{"formula": "Y₃CuZn₂", "sg": "P4/mmm", "xc": "WC", "remark": "doubtful: it includes the strain energy of another functional's geometry", "formation energy [eV per atom]": -0.27}